orthorhombic barium strontium zirconium oxide (BaSrZr2O6) (Imm2, No. 44) | LDA | highest zone-centre vibration of the computed cell 810.8 cm⁻¹
tetragonal indium gallium nitride (InGaN2) (P-4m2, No. 115) | PET-MAD-S 1.6 (machine-learned potential) | highest zone-centre vibration of the computed cell 626.3 cm⁻¹ | energy of mixing from GaN and InN in the F-43m structure 50.04 meV/atom
TaNbTe8 (P422) | r2SCAN | highest zone-centre vibration of the computed cell 215.1 cm⁻¹
monoclinic GeSnO4 (P21, No. 4) | PBE | highest zone-centre vibration of the computed cell 857.6 cm⁻¹
aluminum antimonide (AlSb) | PET-OMat-S (machine-learned potential) | highest zone-centre vibration of the computed cell 330.1 cm⁻¹
rhombohedral Sn3SiGeC3 (R3m, No. 160) | PET-OMat-S (machine-learned potential) | highest zone-centre vibration of the computed cell 573.9 cm⁻¹ | energy of mixing from Sn3SiGe4 and Sn3SiC4 in the P-43m structure 223.1 meV/atom
orthorhombic ZrGeO4 (Cmmm, No. 65) | LDA | highest zone-centre vibration of the computed cell 801.1 cm⁻¹
orthorhombic ZrTiSe2S2 (Cmmm, No. 65) | GFN1-xTB (tight binding) (remark: doubtful: it relaxed to a cell whose proportions differ from the given one's by over 8%) | highest zone-centre vibration of the computed cell 358.8 cm⁻¹ | energy of mixing from ZrTiS4 and ZrTiSe4 in the Cmmm structure -1.291 meV/atom
monoclinic Hf2SnSiO8 (Pm, No. 6) | MACE-MPA-0+D3(BJ) (machine-learned potential) | highest zone-centre vibration of the computed cell 836.3 cm⁻¹
hexagonal cesium magnesium bromide (CsMgBr3) (P63/mmc, No. 194) | PBEsol | highest zone-centre vibration of the computed cell 328.6 cm⁻¹
cubic magnesium zinc oxide (MgZn3O4) (P-43m, No. 215) | rigid-ion Morse (force field) | highest zone-centre vibration of the computed cell 626.3 cm⁻¹ | energy of mixing from ZnO and MgO in the F-43m structure -0.14 meV/atom
tetragonal scandium aluminum nitride (ScAlN2) (P-4m2, No. 115) | PBE | highest zone-centre vibration of the computed cell 650.5 cm⁻¹ | energy of mixing from AlN and ScN in the F-43m structure 106.2 meV/atom
Ge5C3 (P-43m) | revPBE | highest zone-centre vibration of the computed cell 566.5 cm⁻¹
orthorhombic gold indium gallium antimonide (Au3InGa2Sb2) (Pmm2, No. 25) | PET-OMAD-S (machine-learned potential) | highest zone-centre vibration of the computed cell 202.7 cm⁻¹ | energy of mixing from Au3In3Sb2 and Au3Ga3Sb2 in the Pmm2 structure 3.798 meV/atom
monoclinic lithium silver copper chloride (Li2AgCu2Cl5) (C2/m, No. 12) | MACE-MPA-0 (machine-learned potential) | highest zone-centre vibration of the computed cell 346.5 cm⁻¹
altaite (PbTe) | MACE-MPA-0 (machine-learned potential) | highest zone-centre vibration of the computed cell 67.22 cm⁻¹